Q: What does r2SCAN+rVV10 give for a surface Ru atom (bonded to H, O and 9 Ru; 1.1 Å below the adsorbate-free surface's top heavy atom; one of 2 alike) beside reacted HI (split into I (on Ru) and H (on Ru)) on Ru(0001), with a quarter layer of O in hcp hollows (2×2) (coverage 0.99 per nm²) (remark: other products may be lower)?
A: The length of the Ru–H bond is 1.87 Å, the length of the Ru–O bond is 2.02 Å, the smallest bonded Ru–Ru distance is 2.55 Å and the maximum bond distance r_max(Ru–Ru) is 2.84 Å.

Q: What does r2SCAN+rVV10 give for a surface Ru atom (bonded to H, 6 Al and 4 Ru, and to Cl of the adsorbate; 0.1 Å above the adsorbate-free surface's top heavy atom) beside reacted HCl (split into Cl (on Al and Ru) and H (on Ru)) on pristine RuAl(110) (coverage = 1.00/nm2) (remark: other products may be lower)?
A: The length of the Ru–H bond is 1.78 Å, the distance from Ru to its nearest bonded Al neighbour is 2.55 Å, the length of the longest ruthenium–aluminum bond is 2.68 Å, the smallest bonded Ru–Ru distance is 2.90 Å, the maximum bond distance r_max(Ru–Ru) is 3.07 Å and the Ru(surface)-Cl(adsorbate) bond distance is 2.50 Å.

Task: estimate the r2SCAN+rVV10 result for a Ru atom (in C10H10Ru; bonded to H and 9 C, and to Si of the surface) of reacted RuCp2 (rearranged) on clean NiSi(010) slab (Miller indices referred to the Pnma cell with b shortest) (coverage = 0.89/nm2) (remark: the thin slab distorts; the surface is metastable, as it has a lower form; other products may be lower).
Answer: length of the Ru–H bond 1.68 Å, distance from Ru to its nearest bonded C neighbour 2.16 Å, length of the longest ruthenium–carbon bond 2.31 Å, length of the Ru-Si bond to the substrate 2.79 Å and vertical distance above the highest heavy atom of the adsorbate-free surface 2.5 Å

Q: What does r2SCAN+rVV10 give for a Ru atom (bonded to H and 10 C) of intact adsorbed Ru(EtCp)2 on Ir(111)-(2×2)-O (θ = 1/4, fcc sites) (coverage = 0.98/nm2) (remark: partly dissociated, with a bond stretched by over 18%)?
A: The length of the Ru–H bond is 1.80 Å, the distance from Ru to its nearest bonded C neighbour is 2.17 Å, the length of the longest ruthenium–carbon bond is 2.23 Å and the vertical distance above the highest heavy atom of the adsorbate-free surface is 2.8 Å.